When the (100) facet of tetragonal In₈Sr [I4/mmm, #139] (t_film = 4.9 Å) is calculated with DFT (r2SCAN), the surface energy is 0.49 J/m².

We ran HISS+SOC on the (010) facet of monoclinic Pb₄S₃Se [P2₁/m, #11] (t_film = 6.3 Å) (remark: doubtful: it includes the strain energy of another functional's geometry) and found that its surface energy is 0.39 J/m².

When the (010) surface of InSb2Se [P-1] (20.9 Å film) is calculated with DFT (LDA) (remark: doubtful: it includes the strain energy of another functional's geometry), the surface energy is 0.11 J/m².

We ran DFT (LDA) on the (110) facet of tetragonal Rh₄Sc₅Zr [P4/mmm, #123] (t_film = 9.0 Å) (remark: doubtful: it includes the strain energy of another functional's geometry) and found that its surface energy is 1.87 J/m².

We ran hybrid DFT (HSE06) on the (001) surface of UBiTe [P4/nmm] (8.9 Å film) (remark: doubtful: it includes the strain energy of another functional's geometry) and found that its surface energy is 0.33 J/m².

When the (100) facet of tetragonal AlGa₂LaMg [I4̄m2, #119] (t_film = 10.8 Å) is calculated with DFT (r2SCAN), the surface energy is 1.11 J/m².

We ran DFT (r2SCAN) on the (100) surface of alpha-TeO2 [P41212] (9.7 Å film) and found that its surface energy is 0.46 J/m².

We ran hybrid DFT (HSE06) on the (110) facet of tetragonal PdTa₅ [P4/mmm, #123] (t_film = 4.6 Å) (remark: doubtful: it includes the strain energy of another functional's geometry) and found that its surface energy is 2.56 J/m².